DFT results

MgSe (Pa3̄, No. 205) | r²SCAN+rVV10 | shear modulus: 21 GPa | Young's modulus: 54 GPa
Cu₃SeCl₂ (Imm2, No. 44) | DFT-r2SCAN | shear modulus: 15 GPa | Young's modulus: 40 GPa
BaLaPd₄GeSi₃ (P4/mmm, No. 123) | DFT-r2SCAN | shear modulus: 38 GPa | Young's modulus: 96 GPa
Cu₆HfO₈ (Fm3̄m, No. 225) | r²SCAN+U | volume: 12.9 Å³ per atom
ilmenite-type TiSnO3 (R-3) | DFT-r2SCAN | volume: 16.1 Å³ per atom
Ba₂(O₂)₂·H₂O (Fmm2, No. 42) | DFT-r2SCAN | density: 4.49 g/cm³ | energy above competing phases: 99 meV/atom | cohesive energy: 4.23 eV/atom
HfNb9C2P7SBr (R3m), (0001) surface | r²SCAN+D4 | surface energy: 0.24 J/m²
Ce₄FeCo₃Si₄ (P4̄2m, No. 111) | DFT-r2SCAN | density: 6.75 g/cm³ | energy above competing phases: 7 meV/atom | cohesive energy: 5.06 eV/atom | states at Fermi level: 0.83 per eV per atom
Mg₂CdS₃ (Fdd2, No. 43) | DFT-r2SCAN | net moment: 0.00 μB per atom
Ga₅IrSi₃O₁₅ (P2₁/m, No. 11), carriers: both | HSE06 with spin-orbit coupling where it matters, over all directions | mean electron mass: 0.40 electron masses
Ca3BiI3 (Pm-3m), interstitial H | r²SCAN+rVV10, against HSE06's band edges | defect's deepest level, from the nearer band edge: 0.79 eV | defect's donor level, below the conduction-band bottom: 1.21 eV | defect's acceptor level, above the valence-band top: 0.79 eV
MgWN₂ (P6₃/mmc, No. 194) | r²SCAN, quasi-harmonic to first order | thermal expansion along c at 300 K by r2SCAN: 6.0 10⁻⁶/K
AgAu₂V₃O₁₂ (C2/c, No. 15) | DFT-r2SCAN | volume: 15.4 Å³ per atom
InHf₄S₈(100) surface (F4̄3m, No. 216) | DFT-r2SCAN | surface energy: 0.43 J/m²
Y₂NiRhAs₂ (Pmmn, No. 59) | DFT-r2SCAN | theoretical band gap: 0.00 eV
Cu₃O₂(O₂) (C2/c, No. 15) | r²SCAN+U+rVV10 | net moment: 0.00 μB per atom